Simulation summary

| compound | space group | functional | result |
|---|---|---|---|
| orthorhombic La₂Au₅Ge₃ | Ibam | r2SCAN | average Bader charge of La 1.69 e; average Bader charge of Au -0.74 e; average Bader charge of Ge 0.11 e |
| monoclinic FrSbS₂ | C2/c | r²SCAN+rVV10 | hole band mass in a direction inclined at 18° to [001] 2.1 mₑ; effective mass of holes in the b direction 3.6 mₑ; m_h* (18° from a*) 7.0 mₑ |
| hexagonal RbPbAs | P6₃mc | r²SCAN+rVV10 shifted to the HSE06 gap | n_∞ 3.27; clamped-ion dielectric permittivity ε(∞) 10.7; real refractive index (589 nm) 3.79; long-wavelength Δn 0.466; birefringence at 589 nm 1.191; E_onset (direct absorption, α = 1/μm) 0.86 eV |
| hexagonal Zr₅SnSb₃ | P6₃/mcm | r2SCAN | n(Zr 4d) per atom summed over filled states 3.3; occupied Zr 4d band center relative to the Fermi level -2.33 eV; n(Sn 5s) per atom summed over filled states 1.3; occupied Sn 5s band center relative to the Fermi level -8.36 eV; n(Sn 5p) per atom summed over filled states 2.8; occupied Sn 5p band center relative to the Fermi level -3.41 eV |